| Crystal | System | Functional | Remark | ¹¹⁵In NMR quadrupolar coupling parameter C_Q [MHz] |
|---|---|---|---|---|
| low-density amorphous InGaZnO₄ (5.24 g/cm³) | In atom (bonded to 6 O at 2.10 to 2.39 Å), defect-free quenched configuration #7 | r²SCAN with semicore states | such values missed their lab check, which had only other elements; a learned potential made the glass | 157 |